First-principles data

| compound | case | theory | remark | number of free electrons per dopant atom |
|---|---|---|---|---|
| InAs (F-43m) with Si on 3.7% of the In sites (6.6×10²⁰ cm⁻³) | periodic array of neutral dopants, at the undoped r2SCAN+rVV10 lattice, no spin-orbit coupling | LAK on r²SCAN geometries | not checked against measurements | 1 |
| Sb-doped SiGe (F-43m, 6.25% of Si sites substituted, 1.5×10²¹ cm⁻³) | non-SOC calculation, ordered alloy host at its undoped r2SCAN lattice constants, periodic neutral impurity array | TASK on r²SCAN geometries | not checked against measurements | 1 |
| heavily phosphorus-doped 3C-SiC (F-43m, doping concentration 1.8×10²¹ cm⁻³, 3.7% C-site substitution) | periodic neutral impurities, r2SCAN lattice of the undoped host, spin-orbit coupling neglected | LAK on r²SCAN geometries | not checked against measurements | 1 |
| Ge-doped GaAs (F-43m, 6.25% of Ga sites substituted, 1.4×10²¹ cm⁻³) | periodic neutral impurities, r2SCAN lattice of the undoped host, spin-orbit coupling neglected | TASK on r²SCAN geometries | not checked against measurements | 1 |
| ZnO (P63mc) with La on 6.25% of the Zn sites (2.6×10²¹ cm⁻³) | periodic array of neutral dopants, at the undoped r2SCAN lattice, no spin-orbit coupling | TASK on r²SCAN geometries | not checked against measurements | 1 |
| GaAs (F-43m) with Si on 3.7% of the Ga sites (8.1×10²⁰ cm⁻³) | periodic array of neutral dopants, at the undoped r2SCAN lattice, no spin-orbit coupling | r²SCAN | not checked against measurements | 1 |
| β polymorph of Ga2O3 (C2/m) with 9.5×10²⁰ silicon atoms per cm³ in place of 2.5% of its gallium atoms | ordered neutral dopants, site CN = 4 (O neighbors), undoped-host lattice (r2SCAN), w/o SOC | r²SCAN | not checked against measurements | 1 |
| P6₃mc phase of ZnO with 2.08% of its zinc atoms replaced by gallium (8.8×10²⁰ cm⁻³) | periodic neutral impurities, r2SCAN lattice of the undoped host, spin-orbit coupling neglected | LAK on r²SCAN geometries | not checked against measurements | 1 |
| P6₃mc phase of ZnO with 1.39% of its zinc atoms replaced by indium (5.9×10²⁰ cm⁻³) | periodic neutral impurities, r2SCAN lattice of the undoped host, spin-orbit coupling neglected | LAK on r²SCAN geometries | not checked against measurements | 1 |
| ZnO (space group P63mc) doped with 1.2×10²¹ cm⁻³ H (2.78% of the O sublattice) | neutral dopants in a periodic supercell, lattice constants fixed at the undoped r2SCAN values, 3m site symmetry, without SOC | HSE06 on r²SCAN geometries | not checked against measurements; another form is close in energy, and other methods may prefer it | 1 |
| Ti-substituted InGaZnO4 (R3m, 25% of the Zn sublattice, 3.1×10²¹ cm⁻³) | host crystal with unmixed Ga and Zn layers at its undoped r2SCAN lattice constants, regularly spaced neutral dopants, without spin-orbit effects | r²SCAN | not checked against measurements; one dopant per cell can't show mixed charge states; dopant states pin the Fermi level, so the carrier count is an estimate | 0.85 |
| In2O3:Si (Ia-3, [Si] = 9.5×10²⁰ cm⁻³, 3.12% of In sites) | periodically repeated neutral dopants, site with 6 O neighbors and point symmetry -3, r2SCAN lattice constants of the pristine host, no SOC | HSE06 on r²SCAN geometries | not checked against measurements; another form is close in energy, and other methods may prefer it | 1 |
| In2O3:Ta (Ia-3, [Ta] = 9.5×10²⁰ cm⁻³, 3.12% of In sites) | periodically repeated neutral dopants, site with 6 O neighbors and point symmetry 2, r2SCAN lattice constants of the pristine host, no SOC | TASK on r²SCAN geometries | not checked against measurements; another form is close in energy, and other methods may prefer it | 2 |
| heavily doped Ge (Fd-3m) with Bi substituting for 0.781% of the host atoms (3.4×10²⁰ cm⁻³) | periodic neutral impurities, r2SCAN lattice of the undoped host, spin-orbit coupling neglected, conduction band minimum taken at the L point | HSE06 on r²SCAN geometries | not checked against measurements | 1 |
| 4H-SiC (P63mc) with As on 0.781% of the Si sites (3.8×10²⁰ cm⁻³) | periodic array of neutral dopants, site beside 4 C (quasi-cubic), at the undoped r2SCAN lattice, site symmetry 3m, no spin-orbit coupling | r²SCAN | not checked against measurements; another form is close in energy, and other methods may prefer it | 1 |
| ZnO (space group P63mc) doped with 2.6×10²¹ cm⁻³ B (6.25% of the Zn sublattice) | periodic neutral impurities, r2SCAN lattice of the undoped host, spin-orbit coupling neglected | r²SCAN | not checked against measurements | 1 |
| 3C-SiC (F-43m) with Bi on 1.56% of the Si sites (7.6×10²⁰ cm⁻³) | periodic array of neutral dopants, at the undoped r2SCAN lattice, no spin-orbit coupling | r²SCAN | not checked against measurements | 1 |
| SnO2 (P42/mnm) with F on 1.56% of the O sites (8.6×10²⁰ cm⁻³) | periodic array of neutral dopants, at the undoped r2SCAN lattice, no spin-orbit coupling | LAK on r²SCAN geometries | not checked against measurements | 1 |
| ZnO (P63mc) with Zr on 6.25% of the Zn sites (2.6×10²¹ cm⁻³) | periodic array of neutral dopants, at the undoped r2SCAN lattice, no spin-orbit coupling | r²SCAN | not checked against measurements | 2 |
| Ge-site-doped SiGe (F-43m) with 3.7×10²⁰ P atoms per cm³ (1.56% of that sublattice) | non-SOC calculation, ordered alloy host at its undoped r2SCAN lattice constants, periodic neutral impurity array | r²SCAN | not checked against measurements | 1 |
| GaN (P63mc) with Si on 1.39% of the Ga sites (6.1×10²⁰ cm⁻³) | periodic array of neutral dopants, at the undoped r2SCAN lattice, no spin-orbit coupling | r²SCAN | not checked against measurements | 1 |
| P-doped Si3Ge (P-4m2, 3.12% of Ge sites substituted, 3.8×10²⁰ cm⁻³) | non-SOC calculation, ordered alloy host at its undoped r2SCAN lattice constants, periodic neutral impurity array | r²SCAN | not checked against measurements | 1 |
| Hf-substituted InGaZnO4 (R3m, 25% of the Zn sublattice, 3.1×10²¹ cm⁻³) | host crystal with unmixed Ga and Zn layers at its undoped r2SCAN lattice constants, regularly spaced neutral dopants, without spin-orbit effects | TASK on r²SCAN geometries | not checked against measurements | 2 |
| As-doped SnO2 (P42/mnm, 6.25% of Sn sites substituted, 1.7×10²¹ cm⁻³) | periodic neutral impurities, r2SCAN lattice of the undoped host, spin-orbit coupling neglected | TASK on r²SCAN geometries | not checked against measurements | 1 |